Simulation summary

compound & symmetry & case & theory & remark & result \\
\hline
Ba2Ca2Sb2S & I4/mmm & holes in the valence band & HSE06 with spin–orbit coupling & - & thermoelectric power at 600 K and a carrier density of 1e+18 cm⁻³ 530 uV/K; thermoelectric power at 600 K and a carrier density of 1e+19 cm⁻³ 336 uV/K; thermoelectric power at 600 K and a carrier density of 1e+20 cm⁻³ 163 uV/K; thermoelectric power at 600 K and a carrier density of 1e+21 cm⁻³ 40 uV/K \\
rock-salt ScN & Fm-3m & holes & HSE06 with spin–orbit coupling & - & thermoelectric power at 600 K and a carrier density of 1e+18 cm⁻³ 582 uV/K; thermoelectric power at 600 K and a carrier density of 1e+19 cm⁻³ 385 uV/K; thermoelectric power at 600 K and a carrier density of 1e+20 cm⁻³ 198 uV/K; thermoelectric power at 600 K and a carrier density of 1e+21 cm⁻³ 63 uV/K \\
wurtzite-derived Mg2SbN3 & Cmc21 & holes in the valence band & HSE06 with spin–orbit coupling & - & thermoelectric power at 600 K and a carrier density of 1e+18 cm⁻³ 666 uV/K; thermoelectric power at 600 K and a carrier density of 1e+19 cm⁻³ 469 uV/K; thermoelectric power at 600 K and a carrier density of 1e+20 cm⁻³ 278 uV/K; thermoelectric power at 600 K and a carrier density of 1e+21 cm⁻³ 134 uV/K \\
Cu2MgSnTe4 & I-4 & holes in the valence band & r2SCAN with spin–orbit coupling & The undoped crystal's own electrons and holes change the coefficient by 10 μV/K or more up to 10¹⁹ per cm³ at 300 K, up to 10²⁰ at 600 K and up to 10²⁰ at 900 K, and the second set's often at heavier doping and lower temperature too. Those values, of which some even have their sign reversed, hang on the gap, and on giving electrons and holes the same relaxation time. r2SCAN usually makes a gap too narrow. HSE06 gives these bands a gap of 0.54 eV & thermoelectric power at 600 K and a carrier density of 1e+18 cm⁻³ -53 uV/K; thermoelectric power at 600 K and a carrier density of 1e+19 cm⁻³ 16 uV/K; thermoelectric power at 600 K and a carrier density of 1e+20 cm⁻³ 164 uV/K; thermoelectric power at 600 K and a carrier density of 1e+21 cm⁻³ 73 uV/K \\
antifluorite Rb2O & Fm-3m & holes in the valence band & r2SCAN with spin–orbit coupling & - & thermoelectric power at 600 K and a carrier density of 1e+18 cm⁻³ 902 uV/K; thermoelectric power at 600 K and a carrier density of 1e+19 cm⁻³ 704 uV/K; thermoelectric power at 600 K and a carrier density of 1e+20 cm⁻³ 506 uV/K; thermoelectric power at 600 K and a carrier density of 1e+21 cm⁻³ 308 uV/K \\
Sr2RhTaO6 & I4/m & holes in the valence band & r2SCAN with spin–orbit coupling & The undoped crystal's own electrons and holes change the coefficient by 10 μV/K or more up to 10¹⁸ per cm³ at 900 K, and the second set's often at heavier doping and lower temperature too. Those values hang on the gap, and on giving electrons and holes the same relaxation time. r2SCAN usually makes a gap too narrow. HSE06 gives these bands a gap of 2.99 eV & thermoelectric power at 600 K and a carrier density of 1e+18 cm⁻³ 812 uV/K; thermoelectric power at 600 K and a carrier density of 1e+19 cm⁻³ 614 uV/K; thermoelectric power at 600 K and a carrier density of 1e+20 cm⁻³ 416 uV/K; thermoelectric power at 600 K and a carrier density of 1e+21 cm⁻³ 223 uV/K \\
Ho2O2(SO4) & C2/c & holes in the valence band & HSE06 & - & thermoelectric power at 600 K and a carrier density of 1e+18 cm⁻³ 828 uV/K; thermoelectric power at 600 K and a carrier density of 1e+19 cm⁻³ 629 uV/K; thermoelectric power at 600 K and a carrier density of 1e+20 cm⁻³ 431 uV/K; thermoelectric power at 600 K and a carrier density of 1e+21 cm⁻³ 231 uV/K \\
UTiNb2O10 & Fddd & holes & r2SCAN with spin–orbit coupling & The holes are so heavy that they may hop rather than move in bands, which the calculation assumes & thermoelectric power at 600 K and a carrier density of 1e+18 cm⁻³ 823 uV/K; thermoelectric power at 600 K and a carrier density of 1e+19 cm⁻³ 625 uV/K; thermoelectric power at 600 K and a carrier density of 1e+20 cm⁻³ 427 uV/K; thermoelectric power at 600 K and a carrier density of 1e+21 cm⁻³ 231 uV/K \\
BaSrTi2O6 & P4/mmm & holes in the valence band & HSE06 with spin–orbit coupling & - & thermoelectric power at 600 K and a carrier density of 1e+18 cm⁻³ 806 uV/K; thermoelectric power at 600 K and a carrier density of 1e+19 cm⁻³ 607 uV/K; thermoelectric power at 600 K and a carrier density of 1e+20 cm⁻³ 409 uV/K; thermoelectric power at 600 K and a carrier density of 1e+21 cm⁻³ 216 uV/K \\
W3Se2S4 & P3m1 & holes in the valence band & r2SCAN with spin–orbit coupling & The undoped crystal's own electrons and holes change the coefficient by 10 μV/K or more up to 10¹⁹ per cm³ at 900 K, and the second set's often at heavier doping and lower temperature too. Those values hang on the gap, and on giving electrons and holes the same relaxation time. r2SCAN usually makes a gap too narrow. HSE06 gives these bands a gap of 1.06 eV & thermoelectric power at 600 K and a carrier density of 1e+18 cm⁻³ 509 uV/K; thermoelectric power at 600 K and a carrier density of 1e+19 cm⁻³ 314 uV/K; thermoelectric power at 600 K and a carrier density of 1e+20 cm⁻³ 133 uV/K; thermoelectric power at 600 K and a carrier density of 1e+21 cm⁻³ 62 uV/K \\
K3BAs2 & C2/c & holes in the valence band & r2SCAN with spin–orbit coupling & - & thermoelectric power at 600 K and a carrier density of 1e+18 cm⁻³ 641 uV/K; thermoelectric power at 600 K and a carrier density of 1e+19 cm⁻³ 443 uV/K; thermoelectric power at 600 K and a carrier density of 1e+20 cm⁻³ 255 uV/K; thermoelectric power at 600 K and a carrier density of 1e+21 cm⁻³ 112 uV/K \\
Au3P11 & Cm & holes & HSE06 with spin–orbit coupling & - & thermoelectric power at 600 K and a carrier density of 1e+18 cm⁻³ 444 uV/K; thermoelectric power at 600 K and a carrier density of 1e+19 cm⁻³ 251 uV/K; thermoelectric power at 600 K and a carrier density of 1e+20 cm⁻³ 97 uV/K \\
AgZnGaSe3 & Cm & electrons & r2SCAN with spin–orbit coupling & The undoped crystal's own electrons and holes change the coefficient by 10 μV/K or more up to 10¹⁸ per cm³ at 900 K, and the second set's often at heavier doping and lower temperature too. Those values hang on the gap, and on giving electrons and holes the same relaxation time. r2SCAN usually makes a gap too narrow. HSE06 gives these bands a gap of 1.14 eV & thermoelectric power at 600 K and a carrier density of 1e+18 cm⁻³ -305 uV/K; thermoelectric power at 600 K and a carrier density of 1e+19 cm⁻³ -136 uV/K; thermoelectric power at 600 K and a carrier density of 1e+20 cm⁻³ -47 uV/K \\
BaP2 & P21/c & n-type carriers & HSE06 with spin–orbit coupling & - & thermoelectric power at 600 K and a carrier density of 1e+18 cm⁻³ -510 uV/K; thermoelectric power at 600 K and a carrier density of 1e+19 cm⁻³ -314 uV/K; thermoelectric power at 600 K and a carrier density of 1e+20 cm⁻³ -139 uV/K; thermoelectric power at 600 K and a carrier density of 1e+21 cm⁻³ -68 uV/K \\
Hf2Pd2AlBi & I-42d & holes in the valence band & r2SCAN with spin–orbit coupling & The undoped crystal's own electrons and holes change the coefficient by 10 μV/K or more up to 10¹⁹ per cm³ at 600 K and up to 10²⁰ at 900 K, and the second set's often at heavier doping and lower temperature too. Those values, of which some even have their sign reversed, hang on the gap, and on giving electrons and holes the same relaxation time. HSE06 gives these bands a gap of 0.56 eV & thermoelectric power at 600 K and a carrier density of 1e+18 cm⁻³ 51 uV/K; thermoelectric power at 600 K and a carrier density of 1e+19 cm⁻³ 452 uV/K; thermoelectric power at 600 K and a carrier density of 1e+20 cm⁻³ 307 uV/K; thermoelectric power at 600 K and a carrier density of 1e+21 cm⁻³ 125 uV/K \\
LaCuW2O8 & P-1 & n-type carriers & HSE06 with spin–orbit coupling & - & thermoelectric power at 600 K and a carrier density of 1e+18 cm⁻³ -699 uV/K; thermoelectric power at 600 K and a carrier density of 1e+19 cm⁻³ -500 uV/K; thermoelectric power at 600 K and a carrier density of 1e+20 cm⁻³ -303 uV/K; thermoelectric power at 600 K and a carrier density of 1e+21 cm⁻³ -119 uV/K \\
TaRuAs & F-43m & holes in the valence band & r2SCAN with spin–orbit coupling & The undoped crystal's own electrons and holes change the coefficient by 10 μV/K or more up to 10¹⁹ per cm³ at 900 K, and the second set's often at heavier doping and lower temperature too. Those values hang on the gap, and on giving electrons and holes the same relaxation time. r2SCAN usually makes a gap too narrow. HSE06 gives these bands a gap of 1.32 eV & thermoelectric power at 600 K and a carrier density of 1e+18 cm⁻³ 690 uV/K; thermoelectric power at 600 K and a carrier density of 1e+19 cm⁻³ 495 uV/K; thermoelectric power at 600 K and a carrier density of 1e+20 cm⁻³ 302 uV/K; thermoelectric power at 600 K and a carrier density of 1e+21 cm⁻³ 136 uV/K \\
YS2 & C2/m & holes & HSE06 with spin–orbit coupling & - & thermoelectric power at 600 K and a carrier density of 1e+18 cm⁻³ 700 uV/K; thermoelectric power at 600 K and a carrier density of 1e+19 cm⁻³ 502 uV/K; thermoelectric power at 600 K and a carrier density of 1e+20 cm⁻³ 308 uV/K; thermoelectric power at 600 K and a carrier density of 1e+21 cm⁻³ 142 uV/K \\
La2AgGaS5 & Cmc21 & n-type carriers & HSE06 with spin–orbit coupling & - & thermoelectric power at 600 K and a carrier density of 1e+18 cm⁻³ -612 uV/K; thermoelectric power at 600 K and a carrier density of 1e+19 cm⁻³ -413 uV/K; thermoelectric power at 600 K and a carrier density of 1e+20 cm⁻³ -213 uV/K; thermoelectric power at 600 K and a carrier density of 1e+21 cm⁻³ -55 uV/K \\
rock salt BaSe & - & n-type carriers & r2SCAN with spin–orbit coupling & - & thermoelectric power at 600 K and a carrier density of 1e+18 cm⁻³ -588 uV/K; thermoelectric power at 600 K and a carrier density of 1e+19 cm⁻³ -390 uV/K; thermoelectric power at 600 K and a carrier density of 1e+20 cm⁻³ -201 uV/K; thermoelectric power at 600 K and a carrier density of 1e+21 cm⁻³ -62 uV/K \\
SrCeO3 & Pnma & holes & r2SCAN with spin–orbit coupling & - & thermoelectric power at 600 K and a carrier density of 1e+18 cm⁻³ 783 uV/K; thermoelectric power at 600 K and a carrier density of 1e+19 cm⁻³ 584 uV/K; thermoelectric power at 600 K and a carrier density of 1e+20 cm⁻³ 388 uV/K; thermoelectric power at 600 K and a carrier density of 1e+21 cm⁻³ 201 uV/K \\
Ag2InGaTe4 & I-42m & holes in the valence band & r2SCAN with spin–orbit coupling & The undoped crystal's own electrons and holes change the coefficient by 10 μV/K or more up to 10¹⁸ per cm³ at 300 K, up to 10¹⁹ at 600 K and up to 10²⁰ at 900 K, and the second set's often at heavier doping and lower temperature too. Those values, of which some even have their sign reversed, hang on the gap, and on giving electrons and holes the same relaxation time. r2SCAN usually makes a gap too narrow. HSE06 gives these bands a gap of 0.43 eV & thermoelectric power at 600 K and a carrier density of 1e+18 cm⁻³ -83 uV/K; thermoelectric power at 600 K and a carrier density of 1e+19 cm⁻³ 166 uV/K; thermoelectric power at 600 K and a carrier density of 1e+20 cm⁻³ 174 uV/K; thermoelectric power at 600 K and a carrier density of 1e+21 cm⁻³ 75 uV/K \\
Ba2Hf3O8 & C2/m & n-type carriers & r2SCAN with spin–orbit coupling & - & thermoelectric power at 600 K and a carrier density of 1e+18 cm⁻³ -663 uV/K; thermoelectric power at 600 K and a carrier density of 1e+19 cm⁻³ -466 uV/K; thermoelectric power at 600 K and a carrier density of 1e+20 cm⁻³ -277 uV/K; thermoelectric power at 600 K and a carrier density of 1e+21 cm⁻³ -118 uV/K \\
K2TeCl6 & P21/c & electrons & HSE06 with spin–orbit coupling & - & thermoelectric power at 600 K and a carrier density of 1e+18 cm⁻³ -672 uV/K; thermoelectric power at 600 K and a carrier density of 1e+19 cm⁻³ -475 uV/K; thermoelectric power at 600 K and a carrier density of 1e+20 cm⁻³ -281 uV/K; thermoelectric power at 600 K and a carrier density of 1e+21 cm⁻³ -103 uV/K \\